Simulation summary

At the r²SCAN level, rhombohedral Ca2MgAl3 intermetallic [#166] shows a formation energy of -0.28 eV per atom.
At the BEEF-vdW level, La2ZnIn3 [Cm] (remark: doubtful: it includes the strain energy of another functional's geometry) shows a formation energy of -0.44 eV per atom.
According to PET-OMat-S (machine-learned potential), hexagonal CuAg intermetallic [#191] has a formation energy of 0.22 eV per atom.
According to DFT-LDA, trigonal Al3 Br2 Hg3 I1 S3 [#157] (remark: doubtful: it includes the strain energy of another functional's geometry) has a formation energy of -0.80 eV per atom.
At the PET-MAD-S 1.6 (machine-learned potential) level, monoclinic Cu2 Ge1 Hg1 S3 Se1 [#8] shows a formation energy of -0.37 eV per atom.
According to rev-vdW-DF2, hexagonal C1 Nb1 Sn1 W1 [#187] has a formation energy of -0.15 eV per atom.
According to PET-OMAD-S (machine-learned potential), tetragonal hafnium zirconium tantalum germanide HfZrTa2Ge2 [#107] has a formation energy of -0.67 eV per atom.
According to vdW-DF2, cubic scandium gallium nitride Sc3GaN [#221] has a formation energy of -1.12 eV per atom.
At the HSE level, monoclinic zirconium niobium carbide Zr2NbC2 [#15] (remark: doubtful: it includes the strain energy of another functional's geometry) shows a formation energy of -0.84 eV per atom.
At the r²SCAN level, Na2Pt2P2S7O [Cm] shows a formation energy of -0.80 eV per atom.
According to MS1, tetragonal HfIr2Ga intermetallic [#139] has a formation energy of -0.83 eV per atom.
According to rVV10, trigonal S1 Se5 Sn2 Zr1 [#156] has a formation energy of -0.67 eV per atom.
According to HSE, tetragonal scandium copper rhodium silicide ScCuRhSi2 [#119] has a formation energy of -0.81 eV per atom.
According to SevenNet-0 (machine-learned potential), monoclinic Al2 As3 B2 P1 [#8] has a formation energy of -0.09 eV per atom.
According to GGA-PBEsol, tetragonal Fe2RuGa3 intermetallic [#123] has a formation energy of -0.18 eV per atom.
At the SG4 level, CdHgZn2Te4 [P-42m] shows a formation energy of -0.28 eV per atom.
At the HSE level, monoclinic As1 Mg2 Sb3 [#5] shows a formation energy of -0.29 eV per atom.
According to MACE-MPA-0 (machine-learned potential), rhombohedral cadmium zinc telluride Cd3ZnTe4 [#160] has a formation energy of -0.48 eV per atom.
At the GGA-PBEsol level, triclinic Al4 S5 Se1 [#1] shows a formation energy of -1.02 eV per atom.
According to LAK, trigonal As2 In6 P3 Sb1 [#156] (remark: doubtful: it includes the strain energy of another functional's geometry) has a formation energy of -0.39 eV per atom.
According to GGA-PBEsol, trigonal Br1 H2 K3 [#164] has a formation energy of -0.74 eV per atom.
According to SCAN, cubic TiNbMoIr intermetallic [#216] has a formation energy of -0.65 eV per atom.
According to DFT-LDA, NiPdIn4 [P4/mmm] (remark: doubtful: it includes the strain energy of another functional's geometry) has a formation energy of -0.29 eV per atom.
At the RPA@r2SCAN level, rhombohedral silver aluminum sulfide AgAlS2 [#166] shows a formation energy of -0.99 eV per atom.
At the r²SCAN level, orthorhombic Ca2 Co1 Ni1 P4 Pt2 [#21] shows a formation energy of -0.85 eV per atom.
At the PET-MAD-S 1.6 (machine-learned potential) level, PtPd2Li [P4/mmm] shows a formation energy of -0.35 eV per atom.
At the PET-MAD-S 1.6 (machine-learned potential) level, rhombohedral Hg1 Se3 Te2 Zn4 [#160] shows a formation energy of -0.63 eV per atom.
At the PET-MAD-S 1.6 (machine-learned potential) level, orthorhombic lutetium aluminum gallium nitride LuAl2GaN4 [#25] shows a formation energy of -1.34 eV per atom.
At the SevenNet-l3i5 (machine-learned potential) level, Sc4ZrCu [P4/mmm] shows a formation energy of -0.11 eV per atom.
At the PET-OMat-S (machine-learned potential) level, rhombohedral C2 Si1 Ti1 [#160] shows a formation energy of -0.08 eV per atom.
At the r2SCAN+D4 level, tetragonal Ag1 Ga4 In1 Se4 Te4 [#111] shows a formation energy of -0.47 eV per atom.
According to PET-MAD-S 1.6 (machine-learned potential), tetragonal Br4 Fr2 I1 P1 [#107] has a formation energy of -1.26 eV per atom.